Formula  Space group  System  Method  Result
Si3Ge2Sn  Imm2  (100) surface, 4.1 Å film, hydrogen-capped  PBE  surface energy relative to the bulk and H2 molecules 0.225 J/m²
(010)-oriented orthorhombic NiPdSi surface  Amm2  film 5.6 angstroms in thickness  PBEsol  mean distance to the nearest neighbour 2.312 Å; distance between the film's outermost nuclei 3.677 Å; shortest distance between two atoms 2.245 Å